Computed values

Compound & Symmetry & System & expt. & Functional & Remark & E_f [eV/atom] \\
\hline
tetragonal Pb₃SeTe₂ & I4/mmm & - & - & PBEsol & - & -0.4 \\
BiAsSb2Se3Te3 & Pm & - & - & PBE+D3(BJ) & - & -0.2 \\
monoclinic LiVO₃ & C2/c & - & - & PBE & - & -2.4 \\
trigonal NiCuAl & P3m1 & - & - & PBE & doubtful: it includes the strain energy of another functional's geometry & -0.2 \\
ThCr2Si2-type BaPd₂As₂ & - & - & - & PET-OMat-S (machine-learned potential) & - & -0.7 \\
monoclinic SiGeN₂O & P2₁ & - & - & SevenNet-0+D3(BJ) (machine-learned potential) & - & -1.2 \\
orthorhombic Au₄PbSiP₂Sb₂ & Amm2 & - & - & r2SCAN & doubtful: it includes the strain energy of another functional's geometry & 0.2 \\
theta-Al₂O₃ & - & - & Al2O3 (phase not stated): formation enthalpy -3.474 eV/atom (298.15 K) & MS2 & doubtful: it includes the strain energy of another functional's geometry & -3.2 \\
MgCdZn2O4 & Pm & - & - & SevenNet-0 (machine-learned potential) & - & -1.6 \\
monoclinic HfSnS₂Se₂ & P2/m & - & - & PBE+D3(BJ) & - & -0.9 \\
ordered Sb₂Se₁.₅S₁.₅ & - & two-dimensional (2D) nanosheet & - & PET-OMat-S (machine-learned potential) & - & -0.2 \\
hexagonal LaZn₃Pt₂ & P6/mmm & - & - & SevenNet-l3i5 (machine-learned potential) & - & -0.7 \\